| crystal | system | method | remark | energy relative to the wurtzite phase [meV per formula unit] |
|---|---|---|---|---|
| layered hexagonal AlN alloyed with Ca and Hf (12.5% and 12.5% of the cation sublattice, respectively), flat layers imposed | fully relaxed Al₃₆Ca₆Hf₆N₄₈ supercell, one special quasi-random structure | LDA | not checked against measurements | 120.5 |
| cubic zinc-blende AlN with Si substituted on 18.8% of the cation sites and 6.25% of the cation sites left vacant for charge compensation | fully relaxed Al₃₆Si₉N₄₈ supercell, one special quasi-random structure | PBEsol | not checked against measurements | 60.6 |
| zinc blende GaN co-doped with 4.17% Ca and 2.08% Nb on the cation sites | fully relaxed Ga₄₅Ca₂NbN₄₈ supercell, one special quasi-random structure | PBEsol | not checked against measurements | 27.7 |
| zinc blende GaN co-doped with 16.7% Ca and 16.7% Si on the cation sites | fully relaxed Ga₃₂Ca₈Si₈N₄₈ supercell, one special quasi-random structure | LDA | not checked against measurements | 28.8 |
| layered hexagonal GaN alloyed with Mg and Zr (25% and 25% of the cation sublattice, respectively), flat layers imposed | fully relaxed Ga₂₄Mg₁₂Zr₁₂N₄₈ supercell, one special quasi-random structure | LDA | not checked against measurements | 101.2 |
| GaN, layered hexagonal, buckling suppressed by constraint, Dy dopant on 8.33% of cation sites | fully relaxed Ga₄₄Dy₄N₄₈ supercell, one special quasi-random structure | PBEsol | not checked against measurements | 394.9 |
| rock-salt GaN with 6.25% of the cations replaced by Zn and 2.08% of the N atoms removed for charge neutrality | fully relaxed Ga₄₅Zn₃N₄₇ supercell, one special quasi-random structure | r²SCAN+rVV10 | this method missed its lab check | 800.0 |
| ZnO:Ti with compensating cation vacancies, layered hexagonal with the layers fixed flat, cation-site fractions 2.08% Ti and 2.08% vacant | fully relaxed Zn₄₆TiO₄₈ supercell, one special quasi-random structure | PBEsol | not checked against measurements | 102.5 |
| Al₀.₇₅Sc₀.₂₅N, layered hexagonal, buckling suppressed by constraint, In dopant on 4.17% of cation sites | fully relaxed Al₃₄Sc₁₂In₂N₄₈ supercell, one special quasi-random structure | PBEsol | not checked against measurements | 104.2 |
| rock salt GaN with Ca on 25% of the cation sites and Ti on 25% of the cation sites | stress-free, one quasi-random Ga24Ca12Ti12N48 cell | r²SCAN+rVV10 | this method missed its lab check | 240.4 |
| h-AlN (layers fixed flat) with 41.7% Sc on the cation sublattice in fully substituted c-axis columns | Al₂₈Sc₂₀N₄₈ supercell, cell shape and volume relaxed to zero stress | LDA | not checked against measurements | 30.2 |
| ZnO, layered hexagonal, buckling suppressed by constraint, Mg dopant on 25% of cation sites | fully relaxed Zn₃₆Mg₁₂O₄₈ supercell, one special quasi-random structure | HSE06 on r²SCAN+rVV10 geometries | not checked against measurements | 84.8 |
| AlN, layered hexagonal, buckling suppressed by constraint, Nd dopant on 25% of cation sites | fully relaxed Al₃₆Nd₁₂N₄₈ supercell, one special quasi-random structure | PBEsol | not checked against measurements | 261.3 |
| ZB Al₀.₆₇Sc₀.₃₃N:Mg,O (2.08% of cations replaced by Mg, 2.08% of anions by O) | fully relaxed Al₃₁Sc₁₆MgN₄₇O supercell, one special quasi-random structure | LDA | not checked against measurements | 108.1 |
| layered hexagonal (held flat) Al0.83Sc0.17N with La on 2.08% of the cation sites | stress-free, one quasi-random Al39Sc8LaN48 cell | LDA | not checked against measurements | 123.8 |
| Ga₀.₇₅Sc₀.₂₅N, layered hexagonal, buckling suppressed by constraint, Gd dopant on 2.08% of cation sites | fully relaxed Ga₃₅Sc₁₂GdN₄₈ supercell, one special quasi-random structure | r²SCAN | not checked against measurements | 271.8 |
| ZB AlN containing 8.33% yttrium (cation basis) | fully relaxed Al₄₄Y₄N₄₈ supercell, one special quasi-random structure | r²SCAN+rVV10 | not checked against measurements | 67.0 |
| layered hexagonal (held flat) GaN with Zn on 4.17% of the cation sites and Ta on 2.08% of the cation sites | stress-free, one quasi-random Ga45Zn2TaN48 cell | PBEsol | not checked against measurements | 422.2 |
| AlN:Hf,C (layered hexagonal, planarity enforced, Hf = 4.17% of cations, C = 4.17% of anions) | fully relaxed Al₄₆Hf₂C₂N₄₆ supercell, one special quasi-random structure | HSE06 on r²SCAN+rVV10 geometries | not checked against measurements | 197.5 |
| layered hexagonal (held flat) AlN with Ge on 18.8% of the cation sites and compensating vacancies on 6.25% of the cation sites | stress-free, one quasi-random Al36Ge9N48 cell | HSE06 on r²SCAN+rVV10 geometries | not checked against measurements | 223.4 |
| Hf-doped rocksalt AlN with Hf on 12.5% of cation sites and charge-compensating cation vacancies on 4.17% | fully relaxed Al₄₀Hf₆N₄₈ supercell, one special quasi-random structure | PBEsol | the same calculation in r2SCAN+rVV10 missed its lab check | 121.6 |
| layered hexagonal ZnO alloyed with Li and In (8.33% and 8.33% of the cation sublattice, respectively), flat layers imposed | fully relaxed Zn₄₀Li₄In₄O₄₈ supercell, one special quasi-random structure | r²SCAN+rVV10 | not checked against measurements | 62.9 |
| cubic rocksalt (B1) AlN with 16.7% boron substitution on the cation sublattice | fully relaxed Al₄₀B₈N₄₈ supercell, one special quasi-random structure | HSE06 on r²SCAN+rVV10 geometries | the same calculation in r2SCAN+rVV10 missed its lab check | 428.2 |
| ZB GaN containing 25% gadolinium (cation basis) | fully relaxed Ga₃₆Gd₁₂N₄₈ supercell, one special quasi-random structure | LDA | not checked against measurements | 69.3 |
| ZB GaN containing 16.7% gadolinium (cation basis) | fully relaxed Ga₄₀Gd₈N₄₈ supercell, one special quasi-random structure | r²SCAN | not checked against measurements | 45.0 |
| zinc blende Al0.75Sc0.25N with In on 8.33% of the cation sites | stress-free, one quasi-random Al32Sc12In4N48 cell | HSE06 on r²SCAN+rVV10 geometries | not checked against measurements | 95.1 |
| cubic rocksalt (B1) AlN with 8.33% neodymium substitution on the cation sublattice | fully relaxed Al₄₄Nd₄N₄₈ supercell, one special quasi-random structure | HSE06 on r²SCAN+rVV10 geometries | the same calculation in r2SCAN+rVV10 missed its lab check | 418.7 |
| rock salt GaN with Mg on 33.3% of the cation sites and Nb on 16.7% of the cation sites | stress-free, one quasi-random Ga24Mg16Nb8N48 cell | r²SCAN+rVV10 | this method missed its lab check | 225.3 |
| zinc blende GaN with Zn on 16.7% of the cation sites and Si on 16.7% of the cation sites | stress-free, one quasi-random Ga32Zn8Si8N48 cell | HSE06 on r²SCAN+rVV10 geometries | not checked against measurements | -11.4 |
| ZB AlN containing 50% scandium (cation basis) | fully relaxed Al₂₄Sc₂₄N₄₈ supercell, one special quasi-random structure | LDA | not checked against measurements | 176.1 |
| rock salt Ga0.75Sc0.25N with In on 8.33% of the cation sites | stress-free, one quasi-random Ga32Sc12In4N48 cell | r²SCAN+rVV10 | this method missed its lab check | 452.1 |
| cubic rocksalt (B1) ZnO with 4.17% cadmium substitution on the cation sublattice | fully relaxed Zn₄₆Cd₂O₄₈ supercell, one special quasi-random structure | HSE06 on r²SCAN+rVV10 geometries | the same calculation in r2SCAN+rVV10 missed its lab check | 261.9 |